Task: estimate the WC result for Au4Si (I-42m).
Answer: electronic density of states near the Fermi level (within about 0.2 eV) 0.117 states/eV per atom

Q: What does PBEsol give for trigonal MnV<sub>2</sub> (P-3m1)?
A: The electronic density of states near the Fermi level (within about 0.2 eV) is 0.674 states/eV per atom.